r2SCAN+rVV10 run on barium manganese tin sulfide BaMnSnS4 (No. 43) finished: bulk over shear modulus = 2.17, longitudinal sound speed = 3.94 km/s, transverse sound speed = 2.10 km/s, mean sound speed = 2.35 km/s, Debye temperature = 233 K, minimum lattice thermal conductivity = 0.50 W/(m K)
r2SCAN run on intermetallic La2ZrAg (No. 123) finished: plasma frequency = 3.41 eV, rms Fermi velocity = 3.73 ×10⁵ m/s, resistivity times mean free path = 16.9 ×10⁻¹⁶ Ω m², lowest plasma frequency = 3.09 eV, highest plasma frequency = 3.56 eV, resistivity times mean free path along best axis = 15.2 ×10⁻¹⁶ Ω m²